Q: What does DFT-LDA give for a (112̄0) slab of Ni₂Ga₂Al (thickness: approx. 8 Å, indexing: ordered cell, substitution: Si for outermost Al)?
A: The work function is 4.99 eV.

Q: What does GGA-PBEsol give for a (100) slab of SrMg₂PtGa (approximately 9 Å thick, with Si on the outermost Ga sites)?
A: The work function is 3.48 eV.

Q: What does HLE17 give for a (110) film of RhPt4 (about 9 Å thick ({210} on the underlying cubic axes))?
A: The work function is 6.16 eV.

Q: What does HSE give for a (100)-oriented NbCo₅ surface in Cmmm (slab thickness = 5.3 Å)?
A: The work function is 4.10 eV.

Task: estimate the r²SCAN result for a (010)-oriented Hf₃Pd₂NiGaAl₂ surface in Amm2 (slab thickness = 12.2 Å).
Answer: work function 4.09 eV

Q: What does r²SCAN give for the (110) surface of VNi2Al in Fm-3m (6.1 Å film)?
A: The work function is 4.58 eV.

Task: estimate the HSE result for a (0001)-oriented Au₃In₃Sn surface in R3̄ (slab thickness = 11.3 Å).
Answer: work function 4.16 eV

Q: What does r²SCAN give for a (010)-oriented chromium diarsenide surface in Cmc2₁ (slab thickness = 17.0 Å)?
A: The work function is 4.95 eV.

Q: What does HISS give for the (001) surface of Cr4AlTe8 in F-43m (5.5 Å film) (remark: doubtful: this k-mesh is coarse for a metal)?
A: The work function is 5.49 eV.

Q: What does GGA-PBEsol give for the (010) surface of Sc3AsTe2 in C2/c (6.0 Å film)?
A: The work function is 3.56 eV.

Q: What does GGA-PBEsol give for a (100)-oriented Nb₂TiMoC₄ surface in I4̄m2 (slab thickness = 6.6 Å)?
A: The work function is 3.77 eV.

Q: What does HSE give for a (100)-oriented Ni₂AuIn surface in I4̄m2 (slab thickness = 5.7 Å)?
A: The work function is 4.52 eV.

Q: What does mBEEF give for a (100)-oriented TbAg₂Si₂ surface in I4/mmm (slab thickness = 4.1 Å)?
A: The work function is 4.15 eV.

Q: What does HSE give for a (100)-oriented CoNi₃Al₃ surface in Imm2 (slab thickness = 6.6 Å) (remark: doubtful: the cells may be in different spin or electronic states, so their differences needn't come from the stated change)?
A: The work function is 4.10 eV.

Q: What does r²SCAN give for a (001) slab of Ni₃Bi₂Te₂ (≈12-Å-thick layer, indices in the ordered crystal's lattice basis)?
A: The work function is 4.35 eV.

Task: estimate the HSE result for a (112̄0)-oriented Hf₃VAl₂C₂ surface in P3m1 (slab thickness = 4.7 Å).
Answer: work function 3.54 eV